Calculated properties

According to DFT-r2SCAN, BaSr2Au9 (space group R-3m, No. 166) has a volume-specific absorption cross-section σ_abs/V of a small sphere in H₂O (400–700 nm) of 32 μm²/μm³ and a volume-specific absorption cross-section σ_abs/V of a small sphere in H₂O (700–1350 nm) of 4.4 μm²/μm³.
According to DFT-r2SCAN, Zr3NiRh2Zn3 (space group P-62m, No. 189) has a volume-specific absorption cross-section σ_abs/V of a small sphere in H₂O (400–700 nm) of 13 μm²/μm³ and a volume-specific absorption cross-section σ_abs/V of a small sphere in H₂O (700–1350 nm) of 5.4 μm²/μm³.
According to DFT-r2SCAN, Ag5InSn2 (space group I4/mmm, No. 139) has a volume-specific absorption cross-section σ_abs/V of a small sphere in H₂O (400–700 nm) of 12 μm²/μm³ and a volume-specific absorption cross-section σ_abs/V of a small sphere in H₂O (700–1350 nm) of 2.5 μm²/μm³.
According to DFT-r2SCAN, CuSe (space group Cmcm) has a volume-specific absorption cross-section σ_abs/V of a small sphere in H₂O (400–700 nm) of 18 μm²/μm³ and a volume-specific absorption cross-section σ_abs/V of a small sphere in H₂O (700–1350 nm) of 17 μm²/μm³.
At the DFT-r2SCAN level, W2Ir3B5 (space group Imm2, No. 44) shows a volume-specific absorption cross-section σ_abs/V of a small sphere in H₂O (400–700 nm) of 11 μm²/μm³ and a volume-specific absorption cross-section σ_abs/V of a small sphere in H₂O (700–1350 nm) of 4.4 μm²/μm³.
According to DFT-r2SCAN, BaTa4O6 (space group P4/mmm) has a volume-specific absorption cross-section σ_abs/V of a small sphere in H₂O (400–700 nm) of 17 μm²/μm³ and a volume-specific absorption cross-section σ_abs/V of a small sphere in H₂O (700–1350 nm) of 6.0 μm²/μm³.
According to DFT-r2SCAN, Nb2Pd9Bi (space group P4/mmm, No. 123) has a volume-specific absorption cross-section σ_abs/V of a small sphere in H₂O (400–700 nm) of 9.5 μm²/μm³ and a volume-specific absorption cross-section σ_abs/V of a small sphere in H₂O (700–1350 nm) of 3.2 μm²/μm³.
At the DFT-r2SCAN level, Hf2ZrZnN (space group Cmcm, No. 63) shows a volume-specific absorption cross-section σ_abs/V of a small sphere in H₂O (400–700 nm) of 17 μm²/μm³ and a volume-specific absorption cross-section σ_abs/V of a small sphere in H₂O (700–1350 nm) of 6.1 μm²/μm³.
At the DFT-r2SCAN level, Sc5Au2Sb (space group I4/mcm) shows a volume-specific absorption cross-section σ_abs/V of a small sphere in H₂O (400–700 nm) of 20 μm²/μm³ and a volume-specific absorption cross-section σ_abs/V of a small sphere in H₂O (700–1350 nm) of 6.5 μm²/μm³.
At the DFT-r2SCAN level, Ag5Ga2Sn (space group Immm, No. 71) shows a volume-specific absorption cross-section σ_abs/V of a small sphere in H₂O (400–700 nm) of 10 μm²/μm³ and a volume-specific absorption cross-section σ_abs/V of a small sphere in H₂O (700–1350 nm) of 2.3 μm²/μm³.
According to DFT-r2SCAN, LiScMgPt (space group F-43m) has a volume-specific absorption cross-section σ_abs/V of a small sphere in H₂O (400–700 nm) of 19 μm²/μm³ and a volume-specific absorption cross-section σ_abs/V of a small sphere in H₂O (700–1350 nm) of 9.3 μm²/μm³.
According to DFT-r2SCAN, Sc2Mg5Zn (space group Amm2, No. 38) has a volume-specific absorption cross-section σ_abs/V of a small sphere in H₂O (400–700 nm) of 21 μm²/μm³ and a volume-specific absorption cross-section σ_abs/V of a small sphere in H₂O (700–1350 nm) of 5.2 μm²/μm³.
At the DFT-r2SCAN level, Y3Rh2Cu (space group P4/mmm, No. 123) shows a volume-specific absorption cross-section σ_abs/V of a small sphere in H₂O (400–700 nm) of 25 μm²/μm³ and a volume-specific absorption cross-section σ_abs/V of a small sphere in H₂O (700–1350 nm) of 6.2 μm²/μm³.
At the DFT-r2SCAN level, Pd8PtAs2 (space group C2/m, No. 12) shows a volume-specific absorption cross-section σ_abs/V of a small sphere in H₂O (400–700 nm) of 17 μm²/μm³ and a volume-specific absorption cross-section σ_abs/V of a small sphere in H₂O (700–1350 nm) of 4.4 μm²/μm³.
According to DFT-r2SCAN, Co3Al3Si4 (space group Im-3m, No. 229) has a volume-specific absorption cross-section σ_abs/V of a small sphere in H₂O (400–700 nm) of 12 μm²/μm³ and a volume-specific absorption cross-section σ_abs/V of a small sphere in H₂O (700–1350 nm) of 6.2 μm²/μm³.
According to DFT-r2SCAN, Ba3Mg9Ag2 (space group Immm) has a volume-specific absorption cross-section σ_abs/V of a small sphere in H₂O (400–700 nm) of 29 μm²/μm³ and a volume-specific absorption cross-section σ_abs/V of a small sphere in H₂O (700–1350 nm) of 4.4 μm²/μm³.